Calculated properties

Compound  System  Method  Remark  Reaction barrier measured from the adsorbed reactant [eV]  Reverse reaction barrier with respect to separately adsorbed products [eV]
the reaction Mo(C6H6)(CO)3* → Mo(CO)3* + C6H6* on Mo(110) precovered with 11.4 O per nm²  1.75 nm² cell  rev-vdW-DF2  this method missed its lab check on clean surfaces' barriers; the layer rearranges into a higher form than its reference, and a lower one may exist; the layer has a lower arrangement that the search missed; the surface itself rearranges; only an estimate, as no saddle converged  2.55  2.21